Relaxed structures from a DFT study of these cases:
- the reaction Ga(acnac)* + Cl* + Hacnac(g) → Ga(acnac)2* + HCl(g) (acnac = 4-iminopent-2-en-2-olate) at a top Ga atom (originally bonded to 3 N and 2 Cl) on GaN(0001), with three Cl for every four top Ga atoms
- a top Ga atom (originally bonded to 3 N and 2 Cl) carrying 1 acnac (the surface has 1 Cl fewer; acnac = 4-iminopent-2-en-2-olate) on GaN(0001), with three Cl for every four top Ga atoms
- a top Ga atom (originally bonded to 3 N and 2 Cl) carrying 2 acnac (the surface has 2 Cl fewer; acnac = 4-iminopent-2-en-2-olate) on GaN(0001), with three Cl for every four top Ga atoms

They can include metastable forms and reference structures, such as a clean host or a free molecule. Learned potentials proposed many of the starting structures, and made any amorphous part.

A slab (C10Cl7Ga48H25N50O2), relaxed in r2SCAN+rVV10 with the first 57 atoms held:
142
Lattice="11.0056 0 0 -5.5028 9.5311 0 0 0 32.5" pbc="T T F"
H 1.829 0.009 6
H -0.906 1.589 6
H 1.829 3.167 6
H 7.332 3.187 6
H 4.597 4.766 6
H 7.332 6.345 6
H 1.829 6.364 6
H -0.906 7.943 6
H 1.829 9.522 6
N 7.339 0.003 7.02
N 4.586 1.589 6.954
N 10.085 1.589 7.02
N 1.836 3.18 7.02
N 7.339 3.174 7.02
N -0.917 4.766 6.954
N 4.582 4.766 7.02
N -3.667 6.357 7.02
N 1.836 6.351 7.02
N -0.921 7.943 7.02
N 4.586 7.943 6.954
N -3.667 9.528 7.02
Ga 3.708 0.068 7.603
Ga 0.917 1.589 7.639
Ga 6.341 1.589 7.603
Ga 3.708 3.109 7.603
Ga -1.795 3.245 7.603
Ga 0.838 4.766 7.603
Ga 6.42 4.766 7.639
Ga -1.795 6.286 7.603
Ga 3.708 6.422 7.603
Ga 0.917 7.943 7.639
Ga 6.341 7.943 7.603
Ga 3.708 9.463 7.603
N 3.668 0 9.56
N 9.171 0 9.56
N 0.917 1.589 9.56
N 6.42 1.589 9.56
N -1.834 3.177 9.56
N 3.668 3.177 9.56
N 0.917 4.766 9.56
N 6.42 4.766 9.56
N -1.834 6.354 9.56
N 3.668 6.354 9.56
N -4.586 7.943 9.56
N 0.917 7.943 9.56
Ga 1.834 0 10.198
Ga 7.337 0 10.198
Ga -0.917 1.589 10.198
Ga 4.586 1.589 10.198
Ga 1.834 3.177 10.198
Ga 7.337 3.177 10.198
Ga -0.917 4.766 10.198
Ga 4.586 4.766 10.198
Ga -3.669 6.354 10.198
Ga 1.834 6.354 10.198
Ga -0.917 7.943 10.198
Ga 4.586 7.943 10.198
N 1.844 0.008 12.122
N 10.086 1.583 12.139
N 1.85 3.185 12.142
N 7.319 3.158 12.12
N -0.932 4.77 12.145
N 4.581 4.768 12.138
N -3.653 6.348 12.144
N 1.825 6.373 12.134
N 4.587 7.952 12.136
N 4.584 1.587 12.161
N -0.913 7.939 12.165
N 1.835 9.515 12.155
Ga 0.93 1.589 12.725
Ga 9.141 3.17 12.741
Ga 6.42 4.746 12.73
Ga 0.915 4.78 12.732
Ga 3.659 6.363 12.749
Ga -4.571 7.954 12.73
Ga -1.826 6.363 12.82
Ga 0.908 7.95 12.832
Ga 3.662 9.53 12.795
Ga 3.678 0.015 12.884
Ga 6.399 1.566 12.879
Ga 3.7 3.16 12.875
N 0.939 1.613 14.676
N 9.153 3.163 14.679
N 6.415 4.735 14.667
N 0.878 4.818 14.674
N 3.642 6.427 14.694
N 6.424 7.922 14.664
N 6.547 1.551 14.754
N 3.618 3.332 14.804
N 0.909 7.936 14.812
N -1.923 9.41 14.757
N 3.743 9.525 14.794
N -1.851 6.291 14.861
Ga 1.826 3.229 15.162
Ga 7.277 6.326 15.242
Ga 1.835 0.002 15.312
Ga -0.875 1.628 15.254
Ga 7.291 3.127 15.321
Ga -0.911 4.687 15.297
Ga 4.587 4.837 15.251
Ga 4.645 7.924 15.304
Ga 7.341 0.019 15.398
Ga 1.833 6.351 15.372
Ga -0.949 7.994 15.435
H 3.816 1.825 16.876
Cl 5.499 6.276 17.132
Cl -0.138 3.29 17.16
Cl -4.743 9.507 17.325
Cl 7.545 3.63 17.492
Cl 2.091 5.818 17.502
Cl -1.112 7.815 17.639
Cl 2.376 9.337 17.568
C 3.457 1.925 17.91
H 2.661 2.669 17.956
H 3.06 0.954 18.207
H 5.421 0.529 18.426
C 4.599 2.296 18.788
N 5.558 1.402 18.928
H 3.81 4.236 19.161
H 9.44 2.667 19.261
C 4.618 3.561 19.405
H 0.568 2.159 19.568
N 9.03 1.919 19.808
Ga 7.15 1.716 19.863
H 0.942 0.568 20.257
C 5.6 4.023 20.262
C 9.887 1.125 20.417
C 0.337 1.467 20.375
H 6.403 5.97 20.415
H 4.631 5.93 20.497
O 6.63 3.337 20.658
C 5.541 5.416 20.799
O 7.141 0.259 21.048
C 3.996 9.516 21.149
H 0.612 1.932 21.325
C 2.693 9.133 21.411
H 1.863 7.193 21.499
H 4.789 8.897 21.544
H 5.625 5.397 21.887
C 2.4 7.876 22.163
H 3.303 7.39 22.525
H 1.735 8.096 22.999

A slab (C10Cl7Ga48H25N50O2), relaxed in r2SCAN+rVV10 with the first 57 atoms held:
142
Lattice="11.0056 0 0 -5.5028 9.5311 0 0 0 32.5" pbc="T T F"
H 1.829 0.009 6
H -0.906 1.589 6
H 1.829 3.167 6
H 7.332 3.187 6
H 4.597 4.766 6
H 7.332 6.345 6
H 1.829 6.364 6
H -0.906 7.943 6
H 1.829 9.522 6
N 7.339 0.003 7.02
N 4.586 1.589 6.954
N 10.085 1.589 7.02
N 1.836 3.18 7.02
N 7.339 3.174 7.02
N -0.917 4.766 6.954
N 4.582 4.766 7.02
N -3.667 6.357 7.02
N 1.836 6.351 7.02
N -0.921 7.943 7.02
N 4.586 7.943 6.954
N -3.667 9.528 7.02
Ga 3.708 0.068 7.603
Ga 0.917 1.589 7.639
Ga 6.341 1.589 7.603
Ga 3.708 3.109 7.603
Ga -1.795 3.245 7.603
Ga 0.838 4.766 7.603
Ga 6.42 4.766 7.639
Ga -1.795 6.286 7.603
Ga 3.708 6.422 7.603
Ga 0.917 7.943 7.639
Ga 6.341 7.943 7.603
Ga 3.708 9.463 7.603
N 3.668 0 9.56
N 9.171 0 9.56
N 0.917 1.589 9.56
N 6.42 1.589 9.56
N -1.834 3.177 9.56
N 3.668 3.177 9.56
N 0.917 4.766 9.56
N 6.42 4.766 9.56
N -1.834 6.354 9.56
N 3.668 6.354 9.56
N -4.586 7.943 9.56
N 0.917 7.943 9.56
Ga 1.834 0 10.198
Ga 7.337 0 10.198
Ga -0.917 1.589 10.198
Ga 4.586 1.589 10.198
Ga 1.834 3.177 10.198
Ga 7.337 3.177 10.198
Ga -0.917 4.766 10.198
Ga 4.586 4.766 10.198
Ga -3.669 6.354 10.198
Ga 1.834 6.354 10.198
Ga -0.917 7.943 10.198
Ga 4.586 7.943 10.198
N 1.844 0.008 12.122
N 10.086 1.583 12.139
N 1.85 3.185 12.142
N 7.319 3.158 12.12
N -0.932 4.77 12.144
N 4.581 4.768 12.138
N -3.653 6.348 12.143
N 1.825 6.373 12.134
N 4.587 7.952 12.136
N 4.584 1.587 12.161
N -0.913 7.939 12.164
N 1.835 9.515 12.155
Ga 0.93 1.589 12.725
Ga 9.141 3.17 12.741
Ga 6.42 4.746 12.729
Ga 0.915 4.78 12.732
Ga 3.659 6.364 12.749
Ga -4.572 7.954 12.73
Ga -1.826 6.363 12.819
Ga 0.908 7.951 12.832
Ga 3.662 9.53 12.796
Ga 3.678 0.015 12.884
Ga 6.399 1.566 12.879
Ga 3.7 3.161 12.875
N 0.939 1.613 14.676
N 9.153 3.163 14.679
N 6.415 4.735 14.667
N 0.878 4.818 14.674
N 3.642 6.427 14.694
N 6.424 7.922 14.664
N 6.546 1.551 14.753
N 3.618 3.332 14.805
N 0.909 7.936 14.812
N -1.923 9.41 14.757
N 3.743 9.526 14.795
N -1.852 6.292 14.861
Ga 1.826 3.229 15.162
Ga 7.277 6.326 15.242
Ga 1.835 0.002 15.312
Ga -0.875 1.629 15.255
Ga 7.29 3.127 15.321
Ga -0.912 4.687 15.296
Ga 4.586 4.838 15.251
Ga 4.645 7.925 15.305
Ga 7.34 0.019 15.399
Ga 1.833 6.352 15.372
Ga -0.948 7.994 15.435
H 3.814 1.822 16.881
Cl 5.498 6.276 17.132
Cl -0.139 3.287 17.159
Cl -4.744 9.505 17.325
Cl 7.544 3.63 17.492
Cl 2.089 5.818 17.502
Cl -1.112 7.814 17.638
Cl 2.374 9.339 17.568
C 3.456 1.924 17.915
H 2.659 2.667 17.96
H 3.059 0.952 18.213
H 5.421 0.53 18.434
C 4.598 2.297 18.793
N 5.557 1.404 18.935
H 3.806 4.237 19.16
H 9.439 2.658 19.251
C 4.615 3.564 19.406
H 0.564 2.153 19.567
N 9.026 1.919 19.81
Ga 7.146 1.722 19.872
H 0.933 0.561 20.257
C 5.596 4.03 20.261
C 9.882 1.129 20.427
C 0.334 1.463 20.376
H 6.396 5.979 20.403
H 4.625 5.937 20.491
O 6.627 3.347 20.658
C 5.537 5.425 20.791
O 7.135 0.278 21.072
C 9.491 0 21.175
H 0.617 1.929 21.325
C 2.685 9.155 21.445
H 1.848 7.22 21.57
H 4.78 8.916 21.578
H 5.625 5.411 21.88
C 2.39 7.913 22.219
H 3.293 7.431 22.587
H 1.729 8.15 23.054

A slab (C10Cl7Ga48H25N50O2), relaxed in r2SCAN+rVV10 with the first 57 atoms held:
142
Lattice="11.0056 0 0 -5.5028 9.5311 0 0 0 32.5" pbc="T T F"
H 1.829 0.009 6
H -0.906 1.589 6
H 1.829 3.167 6
H 7.332 3.187 6
H 4.597 4.766 6
H 7.332 6.345 6
H 1.829 6.364 6
H -0.906 7.943 6
H 1.829 9.522 6
N 7.339 0.003 7.02
N 4.586 1.589 6.954
N 10.085 1.589 7.02
N 1.836 3.18 7.02
N 7.339 3.174 7.02
N -0.917 4.766 6.954
N 4.582 4.766 7.02
N -3.667 6.357 7.02
N 1.836 6.351 7.02
N -0.921 7.943 7.02
N 4.586 7.943 6.954
N -3.667 9.528 7.02
Ga 3.708 0.068 7.603
Ga 0.917 1.589 7.639
Ga 6.341 1.589 7.603
Ga 3.708 3.109 7.603
Ga -1.795 3.245 7.603
Ga 0.838 4.766 7.603
Ga 6.42 4.766 7.639
Ga -1.795 6.286 7.603
Ga 3.708 6.422 7.603
Ga 0.917 7.943 7.639
Ga 6.341 7.943 7.603
Ga 3.708 9.463 7.603
N 3.668 0 9.56
N 9.171 0 9.56
N 0.917 1.589 9.56
N 6.42 1.589 9.56
N -1.834 3.177 9.56
N 3.668 3.177 9.56
N 0.917 4.766 9.56
N 6.42 4.766 9.56
N -1.834 6.354 9.56
N 3.668 6.354 9.56
N -4.586 7.943 9.56
N 0.917 7.943 9.56
Ga 1.834 0 10.198
Ga 7.337 0 10.198
Ga -0.917 1.589 10.198
Ga 4.586 1.589 10.198
Ga 1.834 3.177 10.198
Ga 7.337 3.177 10.198
Ga -0.917 4.766 10.198
Ga 4.586 4.766 10.198
Ga -3.669 6.354 10.198
Ga 1.834 6.354 10.198
Ga -0.917 7.943 10.198
Ga 4.586 7.943 10.198
N 1.845 0.008 12.123
N 10.086 1.584 12.139
N 1.85 3.185 12.142
N 7.319 3.158 12.12
N -0.931 4.77 12.145
N 4.581 4.768 12.138
N -3.652 6.348 12.143
N 1.826 6.373 12.134
N 4.588 7.952 12.135
N 4.584 1.588 12.161
N -0.913 7.939 12.165
N 1.835 9.516 12.155
Ga 0.93 1.589 12.725
Ga 9.142 3.17 12.741
Ga 6.42 4.746 12.729
Ga 0.916 4.781 12.732
Ga 3.66 6.364 12.749
Ga -4.571 7.953 12.73
Ga -1.826 6.363 12.82
Ga 0.909 7.95 12.831
Ga 3.662 9.53 12.795
Ga 3.678 0.015 12.885
Ga 6.4 1.567 12.879
Ga 3.7 3.161 12.875
N 0.94 1.614 14.676
N 9.154 3.163 14.679
N 6.416 4.735 14.666
N 0.879 4.819 14.673
N 3.643 6.428 14.695
N 6.425 7.922 14.663
N 6.547 1.551 14.754
N 3.617 3.333 14.805
N 0.909 7.936 14.812
N -1.923 9.41 14.758
N 3.743 9.526 14.793
N -1.851 6.291 14.861
Ga 1.825 3.231 15.164
Ga 7.277 6.326 15.244
Ga 1.834 0.002 15.31
Ga -0.874 1.628 15.254
Ga 7.292 3.127 15.32
Ga -0.911 4.687 15.296
Ga 4.587 4.838 15.25
Ga 4.646 7.926 15.306
Ga 7.341 0.02 15.398
Ga 1.834 6.352 15.372
Ga -0.948 7.993 15.434
H 3.8 1.816 16.879
Cl 5.503 6.274 17.132
Cl -0.133 3.295 17.159
Cl -4.757 9.507 17.318
Cl 7.549 3.63 17.491
Cl 2.092 5.823 17.503
Cl -1.11 7.813 17.638
Cl 2.376 9.338 17.568
C 3.447 1.923 17.914
H 2.653 2.669 17.96
H 3.048 0.955 18.219
H 5.414 0.528 18.423
C 4.594 2.296 18.786
N 5.554 1.403 18.921
H 3.809 4.238 19.158
H 9.44 2.679 19.268
C 4.616 3.561 19.401
H 0.564 2.188 19.586
N 9.03 1.923 19.805
Ga 7.15 1.714 19.851
H 0.94 0.572 20.214
C 5.601 4.022 20.255
C 9.888 1.124 20.407
C 0.338 1.467 20.369
H 6.415 5.966 20.4
H 4.642 5.936 20.481
O 6.63 3.335 20.649
C 5.55 5.418 20.785
O 7.143 0.248 21.025
C 3.997 9.505 21.123
H 0.622 1.896 21.334
H 1.877 7.171 21.426
C 2.695 9.116 21.378
H 4.791 8.881 21.51
H 5.633 5.404 21.874
C 2.403 7.846 22.108
H 3.306 7.361 22.471
H 1.728 8.048 22.941

A slab (C10Cl7Ga48H25N50O2), relaxed in r2SCAN+rVV10 with the first 57 atoms held:
142
Lattice="11.0056 0 0 -5.5028 9.5311 0 0 0 32.5" pbc="T T F"
H 1.829 0.009 6
H -0.906 1.589 6
H 1.829 3.167 6
H 7.332 3.187 6
H 4.597 4.766 6
H 7.332 6.345 6
H 1.829 6.364 6
H -0.906 7.943 6
H 1.829 9.522 6
N 7.339 0.003 7.02
N 4.586 1.589 6.954
N 10.085 1.589 7.02
N 1.836 3.18 7.02
N 7.339 3.174 7.02
N -0.917 4.766 6.954
N 4.582 4.766 7.02
N -3.667 6.357 7.02
N 1.836 6.351 7.02
N -0.921 7.943 7.02
N 4.586 7.943 6.954
N -3.667 9.528 7.02
Ga 3.708 0.068 7.603
Ga 0.917 1.589 7.639
Ga 6.341 1.589 7.603
Ga 3.708 3.109 7.603
Ga -1.795 3.245 7.603
Ga 0.838 4.766 7.603
Ga 6.42 4.766 7.639
Ga -1.795 6.286 7.603
Ga 3.708 6.422 7.603
Ga 0.917 7.943 7.639
Ga 6.341 7.943 7.603
Ga 3.708 9.463 7.603
N 3.668 0 9.56
N 9.171 0 9.56
N 0.917 1.589 9.56
N 6.42 1.589 9.56
N -1.834 3.177 9.56
N 3.668 3.177 9.56
N 0.917 4.766 9.56
N 6.42 4.766 9.56
N -1.834 6.354 9.56
N 3.668 6.354 9.56
N -4.586 7.943 9.56
N 0.917 7.943 9.56
Ga 1.834 0 10.198
Ga 7.337 0 10.198
Ga -0.917 1.589 10.198
Ga 4.586 1.589 10.198
Ga 1.834 3.177 10.198
Ga 7.337 3.177 10.198
Ga -0.917 4.766 10.198
Ga 4.586 4.766 10.198
Ga -3.669 6.354 10.198
Ga 1.834 6.354 10.198
Ga -0.917 7.943 10.198
Ga 4.586 7.943 10.198
N 1.844 0.008 12.122
N 10.086 1.583 12.14
N 1.85 3.184 12.142
N 7.318 3.158 12.12
N -0.932 4.77 12.144
N 4.58 4.768 12.138
N -3.652 6.348 12.143
N 1.825 6.373 12.133
N 4.588 7.952 12.135
N 4.584 1.587 12.161
N -0.913 7.939 12.164
N 1.836 9.516 12.155
Ga 0.93 1.588 12.726
Ga 9.141 3.17 12.741
Ga 6.419 4.746 12.729
Ga 0.915 4.78 12.731
Ga 3.659 6.364 12.748
Ga -4.572 7.954 12.731
Ga -1.825 6.363 12.819
Ga 0.909 7.951 12.831
Ga 3.662 9.529 12.797
Ga 3.678 0.015 12.884
Ga 6.399 1.566 12.88
Ga 3.699 3.161 12.875
N 0.939 1.612 14.676
N 9.153 3.163 14.679
N 6.414 4.736 14.667
N 0.878 4.818 14.672
N 3.641 6.427 14.692
N 6.425 7.922 14.664
N 6.549 1.55 14.754
N 3.616 3.332 14.804
N 0.911 7.937 14.811
N -1.923 9.409 14.755
N 3.744 9.524 14.797
N -1.85 6.292 14.861
Ga 1.824 3.229 15.164
Ga 4.585 4.838 15.25
Ga 7.279 6.326 15.239
Ga 1.836 0.002 15.314
Ga -0.876 1.628 15.252
Ga 7.29 3.128 15.321
Ga -0.911 4.687 15.297
Ga 4.646 7.922 15.31
Ga 7.342 0.019 15.402
Ga 1.833 6.352 15.371
Ga -0.946 7.995 15.434
H 3.806 1.822 16.877
Cl 5.487 6.281 17.131
Cl -0.135 3.291 17.157
Cl -4.733 9.5 17.328
Cl 7.545 3.647 17.489
Cl 2.086 5.818 17.501
Cl -1.093 7.821 17.638
Cl 2.375 9.337 17.571
C 3.447 1.934 17.909
H 2.651 2.679 17.947
H 3.048 0.967 18.217
H 5.422 0.551 18.425
C 4.588 2.314 18.785
N 5.553 1.426 18.925
H 3.788 4.249 19.155
H 9.429 2.714 19.284
C 4.599 3.579 19.4
H 0.557 2.185 19.559
N 9.019 1.956 19.817
Ga 7.14 1.749 19.867
H 0.932 0.595 20.25
C 5.579 4.049 20.255
C 9.878 1.151 20.41
C 0.328 1.493 20.367
H 6.368 6.003 20.389
H 4.598 5.95 20.489
O 6.613 3.371 20.653
C 5.515 5.444 20.785
O 7.133 0.287 21.044
C 3.987 9.53 21.122
H 0.606 1.959 21.317
H 1.873 7.202 21.43
C 2.684 9.15 21.388
H 4.779 8.9 21.501
H 5.61 5.433 21.873
C 2.388 7.879 22.116
H 3.29 7.398 22.489
H 1.704 8.078 22.943
